DFT results

Within WC, CsRb₃Ga₄S₈ (C2, #5) (remark: doubtful: it includes the strain energy of another functional's geometry) is found to have a ΔE_mix vs. C2/c CsGaS₂ and C2/c RbGaS₂ of 1.633 meV/atom.